Computed values

At the r²SCAN level, AuMnSc₂C (space group #123) shows a formation energy of -0.7 eV atom⁻¹. According to r2SCAN+rVV10, GaNiTe₂ (space group #122) has an elastic constant C11 of 71.9 GPa, an elastic constant C12 of 51.0 GPa, an elastic constant C13 of 48.6 GPa, an elastic constant C33 of 79.8 GPa, an elastic constant C44 of 20.3 GPa and an elastic constant C66 of 29.8 GPa.